| Crystal | Symmetry | Method | Result |
|---|---|---|---|
| Sc4Co3Zn | P4/mmm, No. 123 | DFT (r2SCAN) | intraband plasma frequency 4.53 eV; root-mean-square Fermi velocity 4.79 ×10⁵ m/s; ρλ 12.8 ×10⁻¹⁶ Ω m²; lowest Drude plasma frequency 4.51 eV; ωp,max 4.54 eV; ρ × λ (best axis) 12.7 ×10⁻¹⁶ Ω m² |
| K3Bi3TiS8 | R-3m, No. 166 | r²SCAN+rVV10 | avg. Bader vol. (K) 21.3 Å3; avg. Bader vol. (Bi) 21.9 Å3; avg. Bader vol. (Ti) 9.3 Å3; avg. Bader vol. (S) 31.3 Å3 |
| RbK3S2 | P-4m2 | r²SCAN+rVV10 shifted to the HSE06 gap | lowest photon energy with direct absorption coefficient α_dir ≥ 1 μm⁻¹ 3.52 eV; calculated absorption onset relative to the band gap 0.35 eV; lowest photon energy with direct absorption coefficient α_dir ≥ 10 μm⁻¹ 4.04 eV; α_dir(589 nm) 0.00 per μm; ideal solar conversion efficiency of a 0.5 micron thick PV cell without phonon-assisted absorption 1.1 % |
| FeSb4 | C2221, No. 20 | r²SCAN+SOC | spin-orbit-induced spin splitting in the valence band 110 meV; spin-splitting energy ΔE (CB) 59 meV |
| Ba6ON2F3 | C2/m, No. 12 | DFT (r2SCAN) | optical absorption per unit volume of a small spherical particle in water between 400 and 700 nm 6.0 μm²/μm³; optical absorption per unit volume of a small spherical particle in water between 700 and 1350 nm 18 μm²/μm³ |
| FeNi | P63/mmc, No. 194 | DFT (r2SCAN) | mean Bader charge on iron atoms 0.22 e; mean Bader charge on nickel atoms -0.22 e |
| Mg2SnCl6 | P-31m, No. 162 | r²SCAN+rVV10 | nearest-neighbour bond length d(Mg–Cl) 2.50 Å; nearest-neighbour bond length d(Sn–Cl) 2.85 Å |
| MgIn4Sn3 | Immm, No. 71 | DFT (r2SCAN) | indium 5s occupation number per atom 1.3; In 5s-band center vs. EF (occupied states) -4.77 eV; indium 5p occupation number per atom 1.9; In 5p-band center vs. EF (occupied states) -3.64 eV; tin 5s occupation number per atom 1.7; Sn 5s-band center vs. EF (occupied states) -6.63 eV |